rev-vdW-DF2 gives Se_Br (site 3 of 4) in Sc7CBr12 (space group R3) (substitution level 1/24) (remark: doubtful: it includes the strain energy of another functional's geometry) a ΔE_sub of 0.86 eV.
r2SCAN meta-GGA predicts that La substituting for Y in Ba2YPdO6 (space group Fm-3m) (1 in 4) has a ΔE_sub of 1.11 eV.
r2SCAN meta-GGA gives Te_Zn in ZnO (zinc monoxide) (substitution level 1/18) a ΔE_sub of 4.74 eV.
SevenNet-l3i5 (machine-learned potential) gives Re_Mo in Ti2MoPd (space group P4/mmm) (substitution level 1/8) a ΔE_sub of -0.55 eV.